{"compound": "3-layer stack of α-In2Se3 (fourfold side down) in AbBcA CaAbC BcCaB stacking", "system": "site order: bottom to top, uppercase = anion", "method": "rev-vdW-DF2 with spin-orbit coupling", "remark": "not checked against measurements; rough, as the gap is nearly or fully closed; a negative gap means that bands overlap", "calculated band gap [eV]": -0.06}
{"compound": "CHCHCCHCHCHCCH* dissociation to CHCHCCHCHCHCC* + H* at the (100) surface of rhodium", "method": "RPBE//rev-vdW-DF2", "remark": "not checked against measurements", "reaction energy (each species adsorbed separately) [eV]": 0.27}